Simulation summary

| Compound | Space group | Method | Result |
|---|---|---|---|
| ordered GeTe0.5Se0.5 | R-3m | r2SCAN+rVV10 | density 6.08 g/cm^3; energy above the convex hull of competing phases 74 meV atom⁻¹; E_coh 3.41 eV per atom |
| CdGeN2 | Pmc21 | r²SCAN | mean atomic volume 13.1 Å³ per atom |
| rock-salt SeZr | Fm-3m | r²SCAN | total magnetic moment per atom 0.00 Bohr magnetons per atom |
| CdHg2S4Zn | I-42m | r2SCAN+rVV10 | density 6.19 g/cm^3; energy above the convex hull of competing phases 29 meV atom⁻¹; E_coh 2.63 eV per atom |